* dissociation of adsorbed CHCCH into adsorbed CHCC and H on Mo/Si-terminated tetragonal MoSi2(110): r2SCAN+rVV10//rev-vdW-DF2 (remark: not checked against measurements) ΔE_rxn (species adsorbed separately) 0.92 eV
* CH3C(O)NC(a) → CH2C(O)NC(a) + H(a) on the Ru(10-15) facet: r2SCAN+rVV10//rev-vdW-DF2 (remark: not checked against measurements) ΔE_rxn (species adsorbed separately) -0.39 eV
* loss of one H atom from adsorbed C2H2 to the Rh(111) surface, leaving CHC* and H*, at a CH3C precoverage of 4.0 per nm², 1.01 nm² surface supercell: optB88-vdW//rev-vdW-DF2 (remark: not checked against measurements) ΔE_rxn (species adsorbed separately) 0.37 eV
* the reaction CH3OH* → CH3* + OH* on Al/Ni-terminated NiAl(110): optB88-vdW//rev-vdW-DF2 (remark: not checked against measurements) ΔE_rxn (species adsorbed separately) -0.39 eV
* methyl-functionalized amorphous SiO2 (model of SiOCH) with 2.8 Si-CH3/nm² and 1.4 OH/nm², reaction O-H* + Ru(tmm)(CO)3 → O-Ru(CO)3(tmm·H)* (Ru(tmm)(CO)3 = tricarbonyl(trimethylenemethane)ruthenium) at a full inhibitor layer of butyl(dimethylamino)dimethylsilane (bound by SiMe2(nBu)(NMe2) + H* → SiC6H15* + C2H7N; 0.7 per nm²), 1.45 nm² surface unit cell: optB88-vdW//r2SCAN+rVV10 (remark: not checked against measurements; one patch of a glass that a learned potential made; the slab may have a lower form) energy change of reaction from isolated reactants to adsorbed products -0.15 eV
* native-oxide model for ruthenium consisting of a disordered RuO2 layer on Ru(0001) with 3.8 OH per square nanometre, reaction pyridine → C5H5N* (in which its C bonds to the surface's O), 1.57 nm² surface unit cell: rev-vdW-DF2//r2SCAN+rVV10 (remark: not checked against measurements; its electronic state is in doubt; one patch of a glass that a learned potential made) energy change of reaction from isolated reactants to adsorbed products -0.14 eV
* amorphous HfO2, reaction Hf-O + H2O → Hf-OH + H-O of one molecule with one Hf-O bond, at one 1.92 Å bond picked for a low transition state and for a low product, with the attacked Hf bonded to 7 O, and the leaving O to 2 Hf at an angle of 113° to the bond: rev-vdW-DF2 on r2SCAN+rVV10 geometries (remark: the same calculation in r2SCAN+rVV10 missed its lab check on reaction energies; a learned potential made the glass; other bonds change too; the search is unsure in glasses with a metal; the attacked bond doesn't fully break) energy of reaction from the separated gas molecule and glass, negative when energetically favored -1.09 eV
* decomposition of surface-bound CH2C(C)CH to CH2CC* and CH* on Ru/Si-terminated CsCl-type RuSi (110): optB88-vdW//rev-vdW-DF2 (remark: not checked against measurements) ΔE_rxn (species adsorbed separately) 0.14 eV
* breakdown of CH2CCH already adsorbed on Al-terminated θ-CuAl2(001) into co-products CH2C* and CH*: rev-vdW-DF2 (remark: not checked against measurements) ΔE_rxn (species adsorbed separately) 0.12 eV
* SiN(CH3)2(a) → N(CH3)2(a) + Si(a) on the Mo(111) facet: r2SCAN+rVV10//rev-vdW-DF2 (remark: not checked against measurements) ΔE_rxn (species adsorbed separately) -0.52 eV
* otherwise H-covered Si(110), reaction SnCl2(g) → SnCl2* (addition to dangling bonds; the Sn atom bridges the two sites) at two bonded surface atoms (bare Si and bare Si), 1.25 nm² cell: HSE06-D3(BJ)//r2SCAN+rVV10 with a CCSD(T) cluster correction (remark: not checked against measurements) reaction energy relative to the separated reactants -1.17 eV
* hydrogen loss from adsorbed SiHI (SiHI* → SiI* + H*) on the Ni/Si-terminated NiSi(010) slab with bulk axes b < a < c: optB88-vdW//rev-vdW-DF2 (remark: not checked against measurements) ΔE_rxn (species adsorbed separately) -0.24 eV
* amorphous SiOₓ with x = 1.5 (modelled as Si44O66), reaction Si-Si + NH3 → Si-NH2 + H-Si of one molecule with one Si-Si bond, at one 2.42 Å bond picked for a low transition state, with the attacked Si bonded to 2 O and 2 Si, and the leaving Si to 2 O and 2 Si at angles of 101°, 105° and 125° to the bond: PBE0-D3(BJ) on r2SCAN+rVV10 geometries (remark: the same calculation in r2SCAN+rVV10 missed its lab check on reaction energies; the glass is a bond-switching model) energy of reaction from the separated gas molecule and glass, negative when energetically favored -0.24 eV
* the reaction CH3* → CH2* + H* on Si/Ti-terminated C54-TiSi2(131) (axes a < b < c): r2SCAN+rVV10//rev-vdW-DF2 (remark: not checked against measurements) ΔE_rxn (species adsorbed separately) 0.04 eV
* conversion of cyclo[CH2CH2CH2CH2CH2CH2CH2CH2]* to cyclo[CH2CH2CH2CH2CH2CH2CH2CH]* + H* over IrSi(011) (Si-terminated, axes chosen so that b < a < c): optB88-vdW//rev-vdW-DF2 (remark: not checked against measurements) ΔE_rxn (species adsorbed separately) -0.25 eV
* bare TiN(100), reaction [C6H6N]* + Ru(tmm)(CO)3 → [C6H6N]Ru(tmm)(CO)2* + CO (Ru(tmm)(CO)3 = tricarbonyl(trimethylenemethane)ruthenium) at a full inhibitor layer of aniline (bound by aniline → C6H6N* + ½ H2; 4.5 per nm²), less one molecule per cell,, 1.78 nm² cell: r2SCAN+rVV10 (remark: not checked against measurements) energy change of reaction from isolated reactants to adsorbed products 0.87 eV, ΔE, separated reactants → separated products 0.98 eV
* SiH3SiH2* → SiH3* + SiH2* on Si-terminated tetragonal WSi2(112): r2SCAN+rVV10//rev-vdW-DF2 (remark: not checked against measurements) ΔE_rxn (species adsorbed separately) -0.67 eV
* amorphous Si3N4 with 4.3 NH2 and 4.3 NH per nm², etch step (*N)2SiF2 + HF(g) + H2O(g) → (*N)SiF3 + *NH + H2O(g) (HF breaking the Si-N back bond, with H2O as the proton's relay; once the site has reacted with 1 HF), at the Si that starts bonded to F at 1.59, F at 1.61, N at 1.73 and N at 1.75 Å, whose 1.73 Å bond breaks, 1.16 nm² cell: HSE06-D3(BJ)//r2SCAN+rVV10 with a ωB97M-V cluster correction (remark: not checked against measurements; its edge-sharing tetrahedra may be unusually reactive; one patch of a glass that a learned potential made; one site of one small amorphous model; the surface is metastable, as it has a lower form) E(separated products) − E(separated reactants) -0.17 eV, reaction energy from separated reactants to adsorbed products -0.70 eV
* the reaction BH* → B* + H* on Co(0001): optB88-vdW//rev-vdW-DF2 (remark: not checked against measurements) ΔE_rxn (species adsorbed separately) 0.33 eV
* pristine W(110), reaction [C5H7O2]* + Zr(NMe2)4 → NMe2* + [C5H7O2]Zr(NMe2)3* (Zr(NMe2)4 = tetrakis(dimethylamido)zirconium) at a full inhibitor layer of acetylacetone (enol) (bound by Hacac → C5H7O2* + ½ H2; 2.7 per nm²), 1.48 nm² surface unit cell: rev-vdW-DF2//r2SCAN+rVV10 (remark: not checked against measurements) energy change of reaction from isolated reactants to adsorbed products 0.75 eV
* amorphous Si2N2O network, reaction Si-O + H2 → Si-H + H-O of one molecule with one Si-O bond, attack on Si bonded to 1 O and 3 N, cleaving one 1.64 Å bond to O that bridges 2 Si at 115°, site chosen for low TS energy: rev-vdW-DF2 on r2SCAN+rVV10 geometries (remark: the same calculation in r2SCAN+rVV10 missed its lab check on reaction energies; a learned potential made the glass; the attacked bond doesn't fully break) energy of reaction from the separated gas molecule and glass, negative when energetically favored 1.04 eV
* elementary step CHCCHCC* → CCCHCC* + H* at the Al/Co-terminated (110) surface of CoAl: optB88-vdW//rev-vdW-DF2 (remark: not checked against measurements) ΔE_rxn (species adsorbed separately) 0.27 eV
* reaction CH3C* → CH2C* + H* on Si-terminated ZrSi2(021) (axes c < a < b): rev-vdW-DF2 (remark: not checked against measurements) ΔE_rxn (species adsorbed separately) 0.16 eV
* CpAl(N(CH3)2)(ads) → Al(N(CH3)2)(ads) + Cp(ads) on the Al/Sc-terminated (111) surface of Al3Sc: rev-vdW-DF2 (remark: this method puts whole depositions too far uphill) ΔE_rxn (species adsorbed separately) -0.34 eV